DFT results

* cubic PtCu (space group Pm-3m): PBEsol (remark: without LO-TO splitting) ω_max(Γ) 220 cm-1
* monoclinic Na2CaHfTe4 (space group P2/m), at 4 GPa: PET-MAD-S 1.6 (machine-learned potential) (remark: without LO-TO splitting) ω_max(Γ) 236 cm-1